First-principles data

Crystal  System  Method  Ionization energy [eV]
GeBiSbS4  sheet  PBEsol  5.61
ZrSnSSe3  nanosheet  r2SCAN  6.23
Hf4ZrSe10  nanosheet, in-plane εxx = εyy = +3%  optPBE-vdW  6.07
Ge2Bi2Se5  nanosheet, in-plane εxx = εyy = -0.5%  HSE06  5.82